Computed values

formula & case & theory & remark & ground-state Bader charge of Mo [e] & Bader charge of Mo with the core hole (hole charge included) [e] \\
\hline
clean Mo(110) surface & surface Mo atom (bonded to H and 10 Mo, and to Si of the adsorbate; 0.1 Å above the adsorbate-free surface's top heavy atom; one of 2 alike) beside intact adsorbed SiH3(NiPr2), at a coverage of 0.89/nm² & r2SCAN on r2SCAN+rVV10 geometries & at best metastable, as a reacted form is lower & 0.13 & -0.35 \\